Crystal, Space group, Case, Method, M_tot per cell [μ_B], Maximum local spin moment [μ_B]
hexagonal delafossite YCuO2, -, "Zn dopant on a Cu site, 1 out of 8", MS1, 1, 0.176
ZrMo2O8, P-3m1, "As dopant on a Mo site, x_As = 16.7%", rev-vdW-DF2, 1, 0.454